First-principles data

Ca3Te4Y [Cmmm] by HSE06 => volume per atom 31.2 Å³ per atom
CuMo14Nb [Cmmm] by MACE-MPA-0 (machine-learned potential) => volume per atom 15.7 Å³ per atom
As2FeU [P4/nmm] by PBEsol => volume per atom 16.6 Å³ per atom
SZr2 [P6_3/mmc], 7.5 GPa by PET-MAD-S 1.6 (machine-learned potential) => volume per atom 19.2 Å³ per atom